Calculated properties

Compound & System & Theory & Remark & Result \\
\hline
self-trapped-hole peroxide state (q = +2) in low-density amorphous InGaZnO₄ (ρ = 5.53 g/cm³) & located within a few Å of an O atom contributing to the VBM, whose bonds were originally 1.89 and 1.91 Å to Zn and 2.13 Å to In, εF at the CBM, relative to the defect-free host & r2SCAN & a learned potential made the glass; not checked against measurements, and a related check on crystals missed; one site in one model; the holes would rather be in the valence band & formation energy (charge +2) 3.31 eV \\
SiBr on Mo(110) & - & rev-vdW-DF2 & this method missed its lab check & formation energy (against SiH4(g), HBr(g) and H2(g)) -2.50 eV \\
SiN on Ru(0001) & - & RPBE//rev-vdW-DF2 & the same calculation in rev-vdW-DF2 missed its lab check & formation energy (against NH3(g), SiH4(g) and H2(g)) -0.27 eV \\